Calculated properties

| crystal | symmetry | method | energy relative to the composition-weighted average of Zn₂GeO₄ and Zn₂SnO₄ in their Imma forms [meV/atom] |
|---|---|---|---|
| Zn₄SnGeO₈ | C2/m | r²SCAN+D3(BJ) | -2.363 |
| Zn8Sn3GeO16 | Cm | HSE06 | 0.602 |